| compound | case | method | remark | result |
|---|---|---|---|---|
| subsurface interstitial O under the Si-terminated tetragonal MoSi2(112) surface | 1.2 O atoms/nm², most stable site 2.15 to 4.3 Å deep | RPBE on rescaled rev-vdW-DF2 geometries | the same calculation in rev-vdW-DF2 missed its lab check on pure metals | absorption energy E_abs (O from gaseous H2O minus H2, negative values exothermic) 3.11 eV; energy relative to the O adatom 3.68 eV |
| S absorbed interstitially just under the Si-terminated (111) surface of TiSi2 (C54) | axes a < b < c, 1.5 S atoms/nm², most stable site up to 2.15 Å deep | BEEF-vdW on rescaled rev-vdW-DF2 geometries | the same calculation in rev-vdW-DF2 missed its lab check on pure metals; the clean surface is partly reconstructed; a host atom moved far off its site; metastable, as a structure with a displaced host atom lies lower | absorption energy E_abs (S from gaseous H2S minus H2, negative values exothermic) 2.13 eV; energy relative to the S adatom 3.37 eV |
| interstitial O atom beneath the TaSi2(10-12) surface with Si termination | 1.0 O atoms/nm², lowest-energy site 2.15–4.3 Å below the surface | r2SCAN+rVV10 on rescaled rev-vdW-DF2 geometries | the same calculation in rev-vdW-DF2 missed its lab check on pure metals | absorption energy E_abs (O from gaseous H2O minus H2, negative values exothermic) 1.71 eV; energy relative to the O adatom 3.30 eV |
| subsurface interstitial O under the ferromagnetic Ni(111) surface | 2.1 O atoms/nm², lowest-energy site 2.15–4.3 Å below the surface | BEEF-vdW on rescaled rev-vdW-DF2 geometries | the same calculation in rev-vdW-DF2 missed its lab check on pure metals | absorption energy E_abs (O from gaseous H2O minus H2, negative values exothermic) 2.91 eV; energy relative to the O adatom 2.81 eV |
| subsurface interstitial B under the ferromagnetic Co(0001) surface | most stable subsurface site within 2.15 Å of the surface, 2.1 B per nm² | rev-vdW-DF2 | this method missed its lab check on pure metals | B absorption energy E_abs referenced to gas-phase BH3 − 3/2 H2 (negative values are exothermic) -0.55 eV; energy relative to the B adatom -0.11 eV |
| interstitial N in the Mo(111) subsurface | most stable subsurface site within 2.15 Å of the surface, 1.9 N per nm² | BEEF-vdW on rescaled rev-vdW-DF2 geometries | the same calculation in rev-vdW-DF2 missed its lab check on pure metals | N absorption energy E_abs referenced to gas-phase NH3 − 3/2 H2 (negative values are exothermic) 1.28 eV; energy relative to the N adatom 1.80 eV |
| interstitial N in the Cu(111) subsurface | 2.0 N atoms/nm², lowest-energy site 2.15–4.3 Å below the surface | r2SCAN+rVV10 on rescaled rev-vdW-DF2 geometries | the same calculation in rev-vdW-DF2 missed its lab check on pure metals | N absorption energy E_abs referenced to gas-phase NH3 − 3/2 H2 (negative values are exothermic) 2.92 eV; energy relative to the N adatom 0.65 eV |
| subsurface interstitial N under the stepped Ir(211) surface | 1.4 N atoms/nm², most stable site up to 2.15 Å deep | RPBE on rescaled rev-vdW-DF2 geometries | the same calculation in rev-vdW-DF2 missed its lab check on pure metals | N absorption energy E_abs referenced to gas-phase NH3 − 3/2 H2 (negative values are exothermic) 2.82 eV; energy relative to the N adatom 2.34 eV |
| Co/Si-terminated CoSi2(110) with H in a subsurface interstitial position | 1.2 H atoms/nm², lowest-energy site 2.15–4.3 Å below the surface | rev-vdW-DF2 | this method missed its lab check on pure metals | H solution energy relative to half a gas-phase H2 molecule (negative if exothermic) 0.79 eV; energy relative to the H adatom 1.04 eV |
| Ni/Si-terminated NiSi(010) with Cl in a subsurface interstitial position | axes b < a < c, 1.7 Cl atoms/nm², most stable site 2.15 to 4.3 Å deep | RPBE on rescaled rev-vdW-DF2 geometries | the same calculation in rev-vdW-DF2 missed its lab check on pure metals; a host atom moved far off its site; metastable, as a structure with a displaced host atom lies over 1 eV lower | chlorine incorporation energy for μ_Cl = E(HCl) − ½ E(H2) (gas-phase references, negative if exothermic) 5.89 eV; energy relative to the Cl adatom 6.87 eV |
| Al/Ni-terminated NiAl(110) with B in a subsurface interstitial position | most stable subsurface site within 2.15 Å of the surface, 1.4 B per nm² | RPBE on rescaled rev-vdW-DF2 geometries | the same calculation in rev-vdW-DF2 missed its lab check on pure metals | B absorption energy E_abs referenced to gas-phase BH3 − 3/2 H2 (negative values are exothermic) 0.61 eV; energy relative to the B adatom 0.73 eV |
| subsurface interstitial P under the Ni-terminated δ-Ni2Si(100) surface | axes b < a < c, 1.9 P atoms/nm², most stable site up to 2.15 Å deep | rev-vdW-DF2 | this method missed its lab check on pure metals; the clean slab may be magnetic; a host atom moved far off its site | P absorption energy E_abs referenced to gas-phase PH3 − 3/2 H2 (negative values are exothermic) -0.47 eV |
| Al/Ir-terminated IrAl(110) with N in a subsurface interstitial position | most stable subsurface site within 2.15 Å of the surface, 2.0 N per nm² | r2SCAN+rVV10 on rescaled rev-vdW-DF2 geometries | the same calculation in rev-vdW-DF2 missed its lab check on pure metals | N absorption energy E_abs referenced to gas-phase NH3 − 3/2 H2 (negative values are exothermic) 3.42 eV; energy relative to the N adatom 2.25 eV |
| subsurface interstitial O under the Pd(111) surface | 1.7 O atoms/nm², most stable site up to 2.15 Å deep | rev-vdW-DF2 | this method missed its lab check on pure metals | absorption energy E_abs (O from gaseous H2O minus H2, negative values exothermic) 2.90 eV; energy relative to the O adatom 2.00 eV |
| interstitial C in the Ru(10-10) subsurface | 1.4 C atoms/nm², lowest-energy site 2.15–4.3 Å below the surface | r2SCAN+rVV10 on rescaled rev-vdW-DF2 geometries | the same calculation in rev-vdW-DF2 missed its lab check on pure metals | absorption energy (μ_C = E(CH4) − 2 E(H2), gas-phase references, exothermic negative) 2.98 eV; energy relative to the C adatom 1.39 eV |
| Al/Sc-terminated Al3Sc(111) with N in a subsurface interstitial position | 1.1 N atoms/nm², lowest-energy site 2.15–4.3 Å below the surface | BEEF-vdW on rescaled rev-vdW-DF2 geometries | the same calculation in rev-vdW-DF2 missed its lab check on pure metals | N absorption energy E_abs referenced to gas-phase NH3 − 3/2 H2 (negative values are exothermic) 0.09 eV; energy relative to the N adatom 0.41 eV |
| interstitial C atom beneath the RuAl(100) surface with Al termination | 1.4 C atoms/nm², lowest-energy site 2.15–4.3 Å below the surface | r2SCAN+rVV10 on rescaled rev-vdW-DF2 geometries | the same calculation in rev-vdW-DF2 missed its lab check on pure metals | absorption energy (μ_C = E(CH4) − 2 E(H2), gas-phase references, exothermic negative) 2.50 eV; energy relative to the C adatom -0.18 eV |
| subsurface interstitial O under the Si-terminated MnP-type RhSi(011) surface | axes b < a < c, 1.3 O atoms/nm², most stable site 2.15 to 4.3 Å deep | RPBE on rescaled rev-vdW-DF2 geometries | the same calculation in rev-vdW-DF2 missed its lab check on pure metals; a whole plane shifted sideways, so it may depend on the slab's size | absorption energy E_abs (O from gaseous H2O minus H2, negative values exothermic) 2.61 eV; energy relative to the O adatom 2.19 eV |
| subsurface interstitial N under the Al(111) surface | 2.0 N atoms/nm², most stable site up to 2.15 Å deep | BEEF-vdW on rescaled rev-vdW-DF2 geometries | the same calculation in rev-vdW-DF2 missed its lab check on pure metals | N absorption energy E_abs referenced to gas-phase NH3 − 3/2 H2 (negative values are exothermic) -0.04 eV; energy relative to the N adatom 0.18 eV |
| C absorbed interstitially just under the Al-terminated (001) surface of CuAl2 (θ phase) | most stable subsurface site within 2.15 Å of the surface, 1.4 C per nm² | BEEF-vdW on rescaled rev-vdW-DF2 geometries | the same calculation in rev-vdW-DF2 missed its lab check on pure metals | absorption energy (μ_C = E(CH4) − 2 E(H2), gas-phase references, exothermic negative) 2.70 eV; energy relative to the C adatom 0.59 eV |
| subsurface carbon occupying an interstitial position in Si-terminated tetragonal WSi2(112) | 1.2 C atoms/nm², lowest-energy site 2.15–4.3 Å below the surface | RPBE on rescaled rev-vdW-DF2 geometries | the same calculation in rev-vdW-DF2 missed its lab check on pure metals; a host atom moved far off its site | absorption energy (μ_C = E(CH4) − 2 E(H2), gas-phase references, exothermic negative) 4.56 eV; energy relative to the C adatom 2.12 eV |
| subsurface interstitial P under the Al-terminated γ-TiAl(110) surface | indices of the four-atom cell, 1.5 P atoms/nm², most stable site 2.15 to 5 Å deep | r2SCAN+rVV10 on rescaled rev-vdW-DF2 geometries | the same calculation in rev-vdW-DF2 missed its lab check on pure metals; the slab may have a lower magnetic state; metastable, as a structure with a displaced host atom lies over 1 eV lower | P absorption energy E_abs referenced to gas-phase PH3 − 3/2 H2 (negative values are exothermic) 1.12 eV; energy relative to the P adatom 2.57 eV |
| subsurface interstitial F under the Si-terminated Mo3Si(110) surface | 1.5 F atoms/nm², most stable site 2.15 to 4.3 Å deep | rev-vdW-DF2 | this method missed its lab check on pure metals | fluorine incorporation energy for μ_F = E(HF) − ½ E(H2) (gas-phase references, negative if exothermic) 4.13 eV; energy relative to the F adatom 5.29 eV |
| subsurface interstitial N under the Si-terminated IrSi(011) surface | axes b < a < c, 1.3 N atoms/nm², most stable site up to 2.15 Å deep | rev-vdW-DF2 | this method missed its lab check on pure metals | N absorption energy E_abs referenced to gas-phase NH3 − 3/2 H2 (negative values are exothermic) 2.66 eV; energy relative to the N adatom 1.20 eV |
| subsurface interstitial F under the Si-terminated NiSi2(111) surface | 2.0 F atoms/nm², most stable site 2.58 to 5.16 Å deep | RPBE on rescaled rev-vdW-DF2 geometries | the same calculation in rev-vdW-DF2 missed its lab check on pure metals | fluorine incorporation energy for μ_F = E(HF) − ½ E(H2) (gas-phase references, negative if exothermic) 2.59 eV; energy relative to the F adatom 3.92 eV |
| interstitial S in the Rh(111) subsurface | 1.8 S atoms/nm², lowest-energy site 2.15–4.3 Å below the surface | r2SCAN+rVV10 on rescaled rev-vdW-DF2 geometries | the same calculation in rev-vdW-DF2 missed its lab check on pure metals; the slab may have a lower magnetic state | absorption energy E_abs (S from gaseous H2S minus H2, negative values exothermic) 2.07 eV; energy relative to the S adatom 4.58 eV |
| Al/Rh-terminated RhAl(110) with F in a subsurface interstitial position | 1.3 F atoms/nm², lowest-energy site 2.15–4.3 Å below the surface | RPBE on rescaled rev-vdW-DF2 geometries | the same calculation in rev-vdW-DF2 missed its lab check on pure metals | fluorine incorporation energy for μ_F = E(HF) − ½ E(H2) (gas-phase references, negative if exothermic) 3.98 eV |
| subsurface interstitial B under the Ta(110) surface | 1.6 B atoms/nm², most stable site up to 2.15 Å deep | r2SCAN+rVV10 on rescaled rev-vdW-DF2 geometries | the same calculation in rev-vdW-DF2 missed its lab check on pure metals | B absorption energy E_abs referenced to gas-phase BH3 − 3/2 H2 (negative values are exothermic) -1.29 eV; energy relative to the B adatom -0.06 eV |
| interstitial H in the Nb(110) subsurface | 1.6 H atoms/nm², lowest-energy site 2.15–4.3 Å below the surface | rev-vdW-DF2 | this method missed its lab check on pure metals | H solution energy relative to half a gas-phase H2 molecule (negative if exothermic) -0.42 eV; energy relative to the H adatom 0.49 eV |
| interstitial N atom beneath the Al3Ta(110) surface with Al termination | 1.4 N atoms/nm², lowest-energy site 2.15–4.3 Å below the surface | RPBE on rescaled rev-vdW-DF2 geometries | the same calculation in rev-vdW-DF2 missed its lab check on pure metals | N absorption energy E_abs referenced to gas-phase NH3 − 3/2 H2 (negative values are exothermic) 1.72 eV; energy relative to the N adatom 1.36 eV |
| subsurface interstitial H under the Ru/Si-terminated CsCl-type RuSi(110) surface | 1.4 H atoms/nm², lowest-energy site 2.15–4.3 Å below the surface | rev-vdW-DF2 | this method missed its lab check on pure metals | H solution energy relative to half a gas-phase H2 molecule (negative if exothermic) 1.40 eV; energy relative to the H adatom 1.64 eV |
| subsurface interstitial O under the W(110) surface | 1.8 O atoms/nm², most stable site 2.15 to 4.3 Å deep | RPBE on rescaled rev-vdW-DF2 geometries | the same calculation in rev-vdW-DF2 missed its lab check on pure metals | absorption energy E_abs (O from gaseous H2O minus H2, negative values exothermic) 3.43 eV; energy relative to the O adatom 4.96 eV |